According to RPBE on rescaled rev-vdW-DF2 geometries, substitutional Ru on one Si site 4.2 Å below the Si-terminated TaSi2(10-12) surface (remark: the same calculation in rev-vdW-DF2 missed its lab check on pure metals) has a substitutional energy of Ru at the Si site (μ_Ru and μ_Si from the pure solids) of 1.56 eV. At the r²SCAN+rVV10//rev-vdW-DF2 level, the reaction CH3C(C)CH* → CH3CC* + CH* on W(110) (remark: the same calculation in rev-vdW-DF2 missed its lab check) shows an activation energy from the adsorbed reactant of 0.39 eV. At the HSE06 ΔSCF on r²SCAN+rVV10 geometries level, a surface N atom (bonded to 2 H and Si, and to Mo of the adsorbate; donating 2 H bonds to N; 0.7 Å below the adsorbate-free surface's top heavy atom) beside intact adsorbed Mo(NMe2)4 on amorphous Si3N4 with 4.3 NH2 and 4.3 NH per nm² (coverage 0.86 per nm²) (remark: its lab check passed, but had no case like this; one small patch, and a learned potential made the glass; the surface is metastable, as it has a lower form; partly dissociated, with a bond stretched by over 18%; a bond of the surface opens) shows a N 1s core-electron binding energy (CEBE) from the adsorbate-free substrate's vacuum level on a scale anchored to one measured line of 402.72 eV and a ΔBE(N 1s) vs. the substrate peak of 1.65 eV. According to r²SCAN-D4//ωB97X-D3(BJ), the gas-phase ion-pair formation e⁻ + RhCp(CO)(SMe2) → RhCp(CO)⁻ + Me2S⁺ + e⁻ (remark: not checked against measurements) has a thermochemical threshold at 0 K of 8.64 eV. According to PBE0-D3(BJ), the gas-phase reaction ZnMe2(OMe2) → ZnMe2 + Me2O has an interatomic distance from zinc to the oxygen atom of the leaving ligand in the reactant of 2.436 Å, an overall Wiberg-Mayer bond order between the leaving ligand and the rest of the complex of 0.05, a relaxed force constant of the bond that breaks of 14 N/m, a Bader charge of the leaving ligand in the reactant of 0.01 e and an electronic dissociation energy with fragments kept at their geometries in the reactant of 33 kJ/mol. At the rev-vdW-DF2//PBE0-D3(BJ) level, the gas-phase reaction AlH2(Me-amd) → AlH2(CH3) + CH3NCNCH3 (Me-amd: N,N'-dimethylacetamidinate) (remark: not checked against measurements) shows an enthalpy change for the reaction at 298 K of 255.2 kJ/mol. According to r²SCAN+rVV10, the reaction Hf(NMe2)4 → C8H23HfN4* + H* (by C-H scission; Hf(NMe2)4 = tetrakis(dimethylamido)hafnium) at a full inhibitor layer of aniline (bound by aniline → C6H6N* + ½ H2; 1.9 per nm²), less one molecule per cell, on bare (0001) face of ruthenium (surface cell area 1.57 nm²) has a q_B(reacting Ru, TS) from Bader charge analysis of 0.04 e, a q_B(reacting C, TS) from Bader charge analysis of 0.23 e and a q_B(reacting H, TS) from Bader charge analysis of -0.03 e. At the PBEsol + Boltzmann transport with a constant mean free path level, SrHg2 (space group P6/mmm) (DFT-r2SCAN optimised crystal structure) (remark: the same calculation in r2SCAN missed its lab check; the lattice has imaginary phonons at 295 K in one or more functionals; a component's sign depends on the scattering that is assumed) shows an ordinary Hall coefficient R_0 at 295 K in a weak field parallel to a (negative for electron-like carriers) of -1.77 ×10⁻¹⁰ m³/C, an ordinary weak-field Hall coefficient at 295 K with the field along the c axis (negative for electron-like carriers) of 5.86 ×10⁻¹⁰ m³/C and an ordinary ⟨R_H⟩ (295 K, B → 0, orientation average) of 0.770 ×10⁻¹⁰ m³/C. According to PBE0-D3(BJ) on r²SCAN+rVV10 geometries, one CH4 molecule in densified vitreous SiO2 (min.-energy site, 1 cell, d(center–nearest atom) = 2.91 Å in pristine glass, min. contact d(H···O) = 2.46 Å) (remark: not checked against measurements; the glass is a bond-switching model) has a solution energy (relative to the free gas, negative if bound) of -0.13 eV. According to ωB97M-V/SMD//B3LYP-D4, the first transition state in the aqueous cleavage of the Sc-N bond of Sc(OH)2(H2O)-NHSc(OH)2(H2O) (a cluster model of ScN) by H3PO4 (3 further explicit waters, etchant at 1 mol/L, a path on which the metal first binds the new group; at this point: Sc-O forms) has a Sc-N Wiberg bond order (bond to the leaving group) of 0.48, a charge of the central Sc in Knizia's intrinsic atomic orbital scheme of 1.43 e, a leaving N atom charge (IAO) of -1.02 e and a Sc-O Wiberg bond order (forming bond) of 0.07. According to DD-r²SCAN, the Sc–vacancy complex (Sc_{Ga}–V_{Ga}) in GaN (total magnetic moment 2 μB for q = -1 and 1 μB for q = -2) (remark: from an extrapolated curve; such barriers missed their lab check, and real ones can be far lower) has a ΔE_b for electron capture, q = -1 (classical, from potential energy curves along the configuration coordinate) of 0.35 eV and a classical hole capture barrier at charge -2 from the configuration coordinate diagram of 1.10 eV. According to optB88-vdW//rev-vdW-DF2, the reaction CpH* → (Cp)* + H* on Ni-terminated δ-Ni2Si(100) (axes b < a < c) (remark: the same calculation in rev-vdW-DF2 missed its lab check) has an activation energy from the adsorbed reactant of 1.16 eV and an apparent activation barrier, referenced to the gas-phase reactant of -0.91 eV.